First-principles data

Formula & Symmetry & Case & Method & Remark & Result \\
\hline
C14 Be$_{2}$W & P6$_{3}$/mmc & $\mathrm{Zr_{W}}$, 1 out of 12 & r2SCAN & - & a-axis lattice constant 4.477 angstrom; cell parameter along the c axis 7.340 angstrom; average distance from the dopant site to its 16 nearest neighbors 2.703 angstrom; atomic volume change ΔΩ/Ω$_{0}$ 2.158 % \\
Ba$_{2}$LaO$_{6}$Ru & R$\bar{3}$ & substitutional gallium on the ruthenium site, 1 out of 4 & r2SCAN & not the ground state & max. atomic spin moment m$_{s}$ 1.559 μB \\
Mn2ZnC & R-3m & - & PET-OMat-S (machine-learned potential) & - & bulk modulus B$_{0}$ 151 GPa \\
La$_{2}$Au$_{2}$Ga & P4/mbm & $\mathrm{Lu_{La}}$, 1 out of 12 & optPBE-vdW & - & DOS within ~0.4 eV of E$_{F}$ 0.734 states/eV per atom \\
Ca$_{2}$Ni$_{3}$O$_{8}$ & C2/m & - & PBEsol & - & volume 11 A^3/atom \\
TiAl & Pmma & (010)-oriented surface, 13.5 Å thin film & r2SCAN & - & DOS within ~0.2 eV of E$_{F}$ 0.985 states/eV per atom \\
Ga3AlN3P & R3m & As substituting for N, 8.33% As & r2SCAN & - & calculated energy of the lowest unoccupied state relative to the highest occupied state 0.112 eV \\
FePt$_{3}$ & P6$_{3}$/mmc & $\mathrm{H_{i}}^{×}$, Pt-rich limit, 24-atom supercell & PET-OMat-S (machine-learned potential) & - & formation enthalpy 0.5 eV \\
Ag$_{14}$InSn & P4/mmm & $\mathrm{In_{Ag}}^{×}$ (site 2 of 5), 32-atom simulation cell & r2SCAN-L & - & DOS within ~0.4 eV of E$_{F}$ 0.299 states/eV per atom \\
AuAgIn & I4mm & (110) surface, 9.0 Å film & HSE06 & doubtful & WF 4.2 eV \\
In2SeS & P63mc & sheet, 1 layer & MS-B86bl & doubtful & ionization potential 6.2 eV \\
Ir$_{3}$Zn & Imm2 & (100)-oriented surface, 8.2 Å thin film & r2SCAN & - & DOS within ~0.2 eV of E$_{F}$ 0.899 states/eV per atom \\